DFT results

Crystal, System, Functional, Remark, Energy difference between the polarities (polarized up minus down) [J/m²]
a shorted capacitor of tetragonal (P4mm) PbTiO3 (001) between SrO-ended SrRuO3(001) electrodes, "17 cation planes thick, ending in TiO2, cubic perovskite SrRuO3 strained to fit the film, abrupt single-domain model, with Sn in place of all the outermost cations at its top interface", RPBE on r2SCAN+rVV10 geometries, not checked against measurements, 0.73